Computed values

We ran GGA-PBEsol on V5CrMn6 (space group Immm) and found that its formation energy is -0.3 eV per atom.

When CoRhAs2 (space group P-3m1) is calculated with HSE, the formation energy is -0.3 eV per atom.

When Zr₂ScCo₃ (space group Immm, orthorhombic) is calculated with GGA-PBEsol, the formation energy is -0.3 eV per atom.

We ran MACE-MPA-0 (machine-learned potential) on FeCo₃Si₂ (space group C2/m, monoclinic) (remark: doubtful) and found that its formation energy is -0.4 eV per atom.

We ran PET-OMAD-S (machine-learned potential) on HfTa3Si2C6 (space group P3m1) and found that its formation energy is 0.0 eV per atom.

When LaRu₂In₂B (space group P4/mmm, tetragonal) is calculated with PET-OMat-S (machine-learned potential), the formation energy is -0.3 eV per atom.

We ran RPA@r2SCAN on MoP₂ (space group C2/m, monoclinic) and found that its formation energy is -0.5 eV per atom.

We ran r²SCAN on ZnGa₄As₄S (space group R3m, rhombohedral) and found that its formation energy is -0.5 eV per atom.

We ran GGA-PBEsol on CoNi₁₂Au₃ (space group P4/mmm, tetragonal) and found that its formation energy is 0.1 eV per atom.

When Na₄WO₅ (space group I4, tetragonal) is calculated with RPA@r2SCAN, the formation energy is -2.1 eV per atom.

We ran GGA-PBEsol on Hf₆Al₂PN (space group C2/m, monoclinic) and found that its formation energy is -0.8 eV per atom.

When NaClF (space group I4/mmm, tetragonal) is calculated with RPA@r2SCAN, the formation energy is -1.9 eV per atom.

We ran SG4 on LaBi₂ (space group Cmce, orthorhombic) (remark: doubtful: it includes the strain energy of another functional's geometry) and found that its formation energy is -0.8 eV per atom.

We ran r²SCAN on BeAg₂SiS₄ (space group C2, monoclinic) (C2 order) and found that its formation energy is -0.6 eV per atom.

When Ag₃Ge (space group Pm3̄m, cubic) is calculated with r²SCAN, the formation energy is 0.1 eV per atom.

When Ce₂AgAuSi₂ (space group P3m1, trigonal) is calculated with r²SCAN, the formation energy is -0.7 eV per atom.